Simulation summary

a mean-field microkinetic model on RPBE//rev-vdW-DF2 (worse than guessing on published processes) predicts that thermal ALD of Ir on Ir(111) using Ir(Me-amd)(CO)2 and O2 (doses: 10 Pa for 2 s then 100 Pa for 10 s, with 5 s purges, Me-amd: N,N'-dimethylacetamidinate) (remark: this model missed its lab check; the model has no sink for the precursor's carbon, so any that stays limits growth; etching; that may be false, as this functional puts deposition too far uphill; etching may be this functional's error) has a net number of Ir atoms deposited per unit area per cycle at 100 °C of -39 atoms/nm², a net number of Ir atoms deposited per unit area per cycle at 300 °C of -12000 atoms/nm² and a net number of Ir atoms deposited per unit area per cycle at 400 °C of -49000 atoms/nm².
a mean-field microkinetic model on RPBE//rev-vdW-DF2 (worse than guessing on published processes) gives thermal IrSi ALD on IrSi(011) (Si termination, b < a < c) with IrCl3 precursor followed by SiH2Cl2 co-reactant (doses: 10 Pa for 2 s then 100 Pa for 10 s, with 5 s purges) (remark: this model missed its lab check; growth from the precursor alone may be false; some by-products' volatility is assumed; saturation is unsure, as dense layers rebuild the surface; unlimited, CVD-like growth from an endless supply of gas, off the film's composition) a net number of Ir atoms deposited per unit area per cycle at 200 °C of 170 atoms/nm², a net number of Si atoms deposited per unit area per cycle at 200 °C of 0.00 atoms/nm², a net number of Ir atoms deposited per unit area per cycle at 300 °C of 9400 atoms/nm², a net number of Si atoms deposited per unit area per cycle at 300 °C of 0.00 atoms/nm², a net number of Ir atoms deposited per unit area per cycle at 400 °C of 84000 atoms/nm² and a net number of Si atoms deposited per unit area per cycle at 400 °C of 7.1 atoms/nm².